Simulation summary

Compound & Space group & Method & Result \\
\hline
CdHg2S6Zn3 & P3m1, trigonal & PET-MAD-S 1.6+D3(BJ) (machine-learned potential) & shear modulus (Hill average) 20.67 GPa; Young's modulus (Hill average) 56.21 GPa; elastic constant C11 94.89 GPa; elastic constant C12 48.43 GPa; elastic constant C13 47.58 GPa; elastic constant C33 127.8 GPa \\
pseudocubic P4Si3 & P-43m, cubic & DFT-PBEsol & shear modulus (Hill average) 56.59 GPa; Young's modulus (Hill average) 135.6 GPa; elastic constant C11 129.9 GPa; elastic constant C12 47.32 GPa; elastic constant C44 69.88 GPa; Poisson's ratio (Hill average) 0.198 \\
C4NbTi2W & R3m, rhombohedral & PET-OMAD-S (machine-learned potential) & shear modulus (Hill average) 156.4 GPa; Young's modulus (Hill average) 394.5 GPa; elastic constant C11 475.9 GPa; elastic constant C12 153.3 GPa; elastic constant C13 193.4 GPa; elastic constant C33 440.8 GPa \\
AsMg2Rb2Sb & P4mm, tetragonal & PET-MAD-S 1.6 (machine-learned potential) & shear modulus (Hill average) 16.95 GPa; Young's modulus (Hill average) 41.26 GPa; elastic constant C11 59.00 GPa; elastic constant C12 6.93 GPa; elastic constant C13 13.31 GPa; elastic constant C33 36.63 GPa \\
Pb2Ge2SeTe3 & R-3m & MACE-MPA-0 (machine-learned potential) & shear modulus (Hill average) 23.98 GPa; Young's modulus (Hill average) 60.95 GPa; elastic constant C11 74.52 GPa; elastic constant C12 22.12 GPa; elastic constant C13 35.78 GPa; elastic constant C33 62.75 GPa \\
AlGaO4S2Y2 & I4mm, tetragonal & BEEF-vdW & shear modulus (Hill average) 60.10 GPa; Young's modulus (Hill average) 152.0 GPa; highest zone-centre vibration of the computed cell 648.0 cm⁻¹; energy of mixing from YAlO2S and YGaO2S in the P4mm structure 2.323 meV/atom; Poisson's ratio (Hill average) 0.265; longitudinal speed of sound in a polycrystal 6.587 km/s \\
VNi & P4/mmm & PET-OMat-S (machine-learned potential) & shear modulus (Hill average) 86.92 GPa; Young's modulus (Hill average) 226.8 GPa; elastic constant C11 357.9 GPa; elastic constant C12 95.63 GPa; elastic constant C13 123.4 GPa; elastic constant C33 339.6 GPa \\
CaMgTi2O6 & R3 & DFT-r2SCAN & shear modulus (Hill average) 79.32 GPa; Young's modulus (Hill average) 204.2 GPa; highest zone-centre vibration of the computed cell 745.2 cm⁻¹; energy of mixing from MgTiO3 and CaTiO3 in the R-3 structure 9.479 meV/atom; Poisson's ratio (Hill average) 0.287; longitudinal speed of sound in a polycrystal 8.330 km/s \\